* scheelite NbLaO₄ (001), 11.5 Å film: DFT-PBEsol electron affinity 3.02 eV
* stishovite (SiO₂) [#136], (001) face, 4.0 Å film: DFT-PBEsol electron affinity 4.95 eV [expt.: SiO2 (amorphous): electron affinity 0.9 eV (298 K)]
* Ga₂NAs (112̄0) [#156], 5.4 Å film: PBE+D3(BJ) electron affinity 4.58 eV
* MoWS₂Se₂ [#6], 2D slab, 3 layers: HSE06@PBE (remark: doubtful: the step to a band edge, which was taken from another method's bands, may not hold here) electron affinity 5.29 eV
* rutile-type MgF₂ (100), 11.7 Å film: PBEsol+D3 electron affinity 2.93 eV
* zinc-blende AlAs [F-43m], (110) surface, 8.1 Å film: DFT-PBE electron affinity 4.20 eV [expt.: AlAs (F-43m): electron affinity 3.5 eV (300 K)]
* θ-Al2O3 [C2/m], (110) surface, 5.7 Å film: DFT-PBE electron affinity 3.29 eV [expt.: Al2O3 (phase not stated): electron affinity 1.92 eV]
* InSc₄N₅ (001) [#87], 6.8 Å film: DFT-PBE electron affinity 2.71 eV
* Zr₃HfSe₈ [#164], 2D slab, 1 layer: r2SCAN+rVV10 electron affinity 5.18 eV
* AlGaP₂ (112̄0) [#156], 11.5 Å film: DFT-PBEsol electron affinity 4.14 eV
* antifluorite Rb₂Se (110) [#225], 17.2 Å film: r2SCAN+D3(BJ)-ATM electron affinity 1.47 eV
* Ge3N4, (0001) film, about 8 Å thick, with Sb for the outermost N: RPBE electron affinity 4.07 eV
* PtK₂C₂ (112̄0) [#164], 5.2 Å film: DFT-PBE electron affinity 0.68 eV
* PbSe [#63], 2D slab, 2 layers: rev-vdW-DF2 electron affinity 3.56 eV [expt.: PbSe (Fm-3m): electron affinity 4.2 eV]
* Ge₂AsP, Si_{As} (site 3 of 3) in a sheet, 11.1% Si: DFT-PBE (remark: doubtful) electron affinity 4.97 eV
* Bi₂Br₃I₃, 2D slab: DFT (LDA) (remark: doubtful) electron affinity 4.41 eV
* corundum-type In₂O₃ (0001), 4.9 Å film: PBE+D3 electron affinity 4.37 eV [expt.: In2O3 (Ia-3): electron affinity 4.5 eV]
* BiSbTe₃ [#160], 2D slab, 3 layers: PBE+D3(BJ) (remark: doubtful) electron affinity 4.42 eV
* InScO₃ (112̄0) [#161], 5.4 Å film: DFT-PBEsol electron affinity 4.49 eV
* MgZnO2 [P3m1], (11-20) surface, 4.9 Å film: DFT (LDA) electron affinity 3.90 eV
* A-type Sc₂O₃ (0001), 11.1 Å film: DFT-PBEsol electron affinity 3.15 eV
* cubic K2PtBr6 [Fm-3m], (111) surface, 6.1 Å film: DFT-r2SCAN electron affinity 4.75 eV
* Bi₂AlGa (112̄0) [#156], 8.9 Å film: DFT-PBEsol electron affinity 3.84 eV
* CdI₂, 2D slab: rSCAN electron affinity 3.91 eV